DFT results

Task: estimate the DFT-r2SCAN result for NiAl4Si [P4/mmm, no. 123] (on the lattice of PtAl4Si).
Answer: min. optical phonon freq. at Γ (imag. as negative) 150.9 cm-1

Q: What does DFT-PBEsol give for CdZn3Se2Te2 [Pm, no. 6] (-3.6% biaxial strain in the (010) plane, other dimensions held)?
A: The average in-plane stress (σ_xx + σ_yy)/2 (tensile > 0) is -5.233 GPa.

Task: estimate the DFT-PBEsol result for RuB [Immm, no. 71].
Answer: electronic DOS in a window of about ±0.2 eV centered on the Fermi energy 0.295 states/eV per atom, mean magnitude of the group velocity on the Fermi surface 6.385 10⁵ m/s, orientationally averaged unscreened plasma frequency 5.816 eV, ρ_0λ averaged over transport directions 9.988 10⁻¹⁶ Ω m² and E − E(P-6m2) 20.01 meV atom⁻¹

Q: What does DFT-PBEsol give for Ga5P4Sb [Imm2, no. 44]?
A: The min. optical phonon freq. at Γ (imag. as negative) is 54.39 cm-1.

Q: What does vdW-DF3-opt1 give for NaTe [P63/mmc]?
A: The calculated min. direct gap is 0.161 eV.

Q: What does AM05 give for Ba2LuAsO6 [Fm-3m, no. 225]?
A: The formation enthalpy is -2.64 eV per atom.

Q: What does PET-OMAD-S (machine-learned potential) give for AuGaS2 [R-3m]?
A: The G_Hill is 19.06 GPa, the Hill-averaged Young's modulus is 52.78 GPa, the stiffness matrix element C11 is 91.55 GPa, the stiffness matrix element C12 is 39.48 GPa, the stiffness matrix element C13 is 52.09 GPa and the stiffness matrix element C33 is 319.6 GPa.

Q: What does r²SCAN0 give for SrCaHf2N4 [P4mm, no. 99]?
A: The calculated min. direct gap is 3.768 eV.

Q: What does DFT-r2SCAN give for Cd2HgZnSe4 [P3m1, no. 156]?
A: The density ρ is 6.105 g/cm3, the average distance from each atom to its closest neighbor is 2.582 Å, the unit-cell edge length a is 4.251 Å, the c-axis lattice parameter is 14.02 Å and the average of the 4 shortest interatomic distances from the Se site is 2.614 Å.

Q: What does r²SCAN+D3(BJ) give for GeInSbSe [P3m1, no. 156]?
A: The atomic volume is 29.6 Å3/atom.

Task: estimate the DFT-PBEsol result for AlLaAgIn [F-43m] (on the lattice of MgLaAgIn).
Answer: calculated bandgap 0.00 eV

Q: What does M06-SX give for Al2AsSb [Pmm2, no. 25]?
A: The calculated bandgap is 1.18 eV.

Task: estimate the PET-OMAD-S (machine-learned potential) result for BeO2 [Pa-3, no. 205] (-1% biaxial strain in the (001) plane).
Answer: strain energy 1.514 meV atom⁻¹ and average in-plane stress (σ_xx + σ_yy)/2 (tensile > 0) -3.859 GPa

Task: estimate the PBEsol+SOC result for TaTi5C6 [P-3m1, no. 164] (remark: doubtful: it includes the strain energy of another functional's geometry).
Answer: formation enthalpy -0.88 eV per atom

Task: estimate the DD-RSH-CAM+SOC result for Pb2Mg2S3Se [R-3m, no. 166].
Answer: calculated bandgap 0.55 eV

Q: What does DFT-r2SCAN give for Pb5SnS4Se2 [P-3m1, no. 164] (+2.4% biaxial strain in the (11-20) plane, other dimensions held)?
A: The average distance from each atom to its closest neighbor is 3.031 Å, the shortest bond length from Se to its first coordination sphere is 3.104 Å and the longest Se–neighbour distance in the first coordination sphere is 3.133 Å.

Q: What does DFT-HSE06 give for Cd2Sn2SSe3 [Pmm2, no. 25] (on the lattice of Pb2Sn2SSe3)?
A: The calculated min. direct gap is 1.047 eV.

Q: What does DFT-HSE06 give for Lu3ScB8 [P6/mmm] (+2% biaxial strain in the (11-20) plane, other dimensions held)?
A: The electronic DOS in a window of about ±0.4 eV centered on the Fermi energy is 0.227 states/eV per atom, the strain energy is 12.85 meV atom⁻¹ and the average in-plane stress (σ_xx + σ_yy)/2 (tensile > 0) is 8.984 GPa.

Task: estimate the DFT-PBEsol result for TiTa2Si2C5 [P3m1, no. 156].
Answer: min. optical phonon freq. at Γ (imag. as negative) 46.15 cm-1

Task: estimate the EAM (force field) result for MoWPt10 [C2/m, no. 12].
Answer: incompressibility 237 GPa

Q: What does PBEsol on HSE06 bands + spin-orbit coupling give for TiIrZnAl [F-43m, no. 216]?
A: The electron mobility averaged over all directions at 300 K is 31.83 cm2/V·s, the electron mobility parallel to the applied stress at 300 K is 31.83 cm2/V·s, the μ_n (⊥ stress, avg., 300 K) is 31.83 cm2/V·s, the 300 K hole mobility μ_p, avg. over crystal directions is 89.83 cm2/V·s, the longitudinal hole mobility μ_h (along the stress, T = 300 K) is 89.83 cm2/V·s and the mean transverse hole mobility μ_h (⊥ loading axis, T = 300 K) is 89.83 cm2/V·s.

Q: What does DFT-PBEsol give for Ti2ZnN MAX phase (+1% biaxial strain in the (0001) plane)?
A: The min. optical phonon freq. at Γ (imag. as negative) is 84.27 cm-1.

Q: What does DFT-HSE06 give for AgCoB [P4/nmm] (on the lattice of MgCoB)?
A: The calculated bandgap is 0.00 eV.

Task: estimate the r²SCAN+rVV10 result for Mg2Zn2HfSnO8 [C2/m, no. 12].
Answer: formation enthalpy -2.55 eV per atom